According to r2SCAN shifted to the HSE06 gap, HfPt4Sb4Zr2 (I-42m) has a refractive index at 589 nm (across c) of 5.34 and a refractive index at 589 nm (along c) of 5.21.